{"formula": "adlayer of chd on Al-terminated RuAl(100)", "case": "1.61 nm² cell, chd: 1,3-cyclohexadiene", "xc": "r2SCAN+rVV10//rev-vdW-DF2", "remark": "not checked against measurements", "integral adsorption energy per adsorbate at 0.6 nm⁻² (negative if bound) [eV]": -1.70, "integral adsorption energy per adsorbate at 1.2 nm⁻² (negative if bound) [eV]": -1.75, "integral adsorption energy per adsorbate at 1.9 nm⁻² (negative if bound) [eV]": -1.74, "integral adsorption energy per adsorbate at 2.5 nm⁻² (negative if bound) [eV]": -1.75}
{"formula": "Al atom occupying an Mo site in amorphous MoN", "case": "site average", "xc": "PBEsol on r2SCAN geometries", "remark": "not checked against measurements; a learned potential made the glass; sites were chosen for an easy hop of the host's atom", "vacancy-mediated migration barrier into an adjacent Mo vacancy [eV]": 0.75}
{"formula": "amorphous indium-zinc oxide (5:1 In:Zn)", "case": "O atom (bonded to 3 In at 2.07 to 2.15 Å), pristine structure from quench run 2", "xc": "r2SCAN meta-GGA", "remark": "such values missed their lab check; a learned potential made the glass", "¹⁷O NMR quadrupolar coupling parameter C_Q [MHz]": 1.97, "asymmetry parameter of the nuclear quadrupole interaction": 0.52}
{"formula": "sinoite (disilicon dinitride oxide)", "case": "Al on the Si site complexed with the N vacancy (AlSi–VN), charge -1, spin 1/2, about C1 symmetry, nucleus: Si with 1 O at 1.65 Å and 2 N at 1.74 to 1.77 Å, 2.99 Å from the atom with the most spin", "xc": "DD-PBE0 on HSE06 geometries", "Voronoi spin population of the atom [electrons]": 0.289}
{"formula": "normal Ga-O bond near the interface of a-HfO2 on a-InGa3Zn2O8", "case": "2.2 Å into the amorphous InGa3Zn2O8 from interface 1, total charge 0, reaction: Ga-O + NH3 → Ga-NH2 + H-O", "xc": "HSE06 hybrid DFT", "remark": "one path at one site in one model; an end point may not be fully relaxed; more than one step, with one saddle converged; not checked against measurements", "TS energy referenced to the separated reactants, neutral site and gas-phase NH3 [eV]": 1.67}
{"formula": "amorphous indium-zinc oxide (1:3 In:Zn)", "case": "O atom (bonded to 1 In and 3 Zn; 3.94 Å from the defect) at an O vacancy holding two H (charge +2; as one H on metal and a hydroxyl; the missing O was bonded to 2 In and 2 Zn; nearest metals Zn at 1.8 Å, Zn at 2.3 Å, In at 2.5 Å, In at 2.6 Å and Zn at 2.8 Å)", "xc": "r2SCAN meta-GGA", "remark": "not checked against measurements; a learned potential made the glass; without the cell's charged background, about 0.2 eV higher per unit of positive charge; with the core hole its sign may differ", "O 1s binding energy shift in the initial-state approximation, relative to the O mean in the pristine film [eV]": -0.09, "initial-state chemical shift of the O 1s XPS binding energy from the same atom's defect-free value [eV]": 0.13}
{"formula": "wurtzite-structure Al0.75Sc0.25N with 6.25% cation-site occupancy by hafnium and 2.08% charge-compensating metal-site vacancies", "case": "(0001) film, -3% biaxial strain, one Al32Sc12Hf3N48 SQS, single-domain", "xc": "r2SCAN meta-GGA", "remark": "the same calculation in r2SCAN+rVV10 missed its lab check", "d33,eff of a clamped film along the film normal [pm/V]": 6.44}
{"formula": "germanium", "case": "substitutional C dopant complexed with a substitutional N dopant (CGe–NGe), at the measured lattice, charge -1, atom: N with 3 Ge at 1.94 Å, part of the defect", "xc": "r2SCAN ΔSCF", "remark": "such values missed their lab check; one k-point can split like atoms by about 0.3 eV", "N 1s core-level binding energy shift relative to substitutional N on the Ge site in charge state -1 [eV]": 0.26, "initial-state contribution to the N 1s core-level shift relative to substitutional N on the Ge site in charge state -1 [eV]": 0.15, "core-hole screening contribution to the N 1s binding-energy shift with respect to substitutional N_Ge with charge -1 [eV]": 0.11}